DFT results

Calculations on ScNaSe2 (R3m) with DFT (PBEsol) yield a calculated bandgap of 1.3 eV.
With WC, we obtain for BaNiZnF6 (P312) a calculated bandgap of 1.7 eV.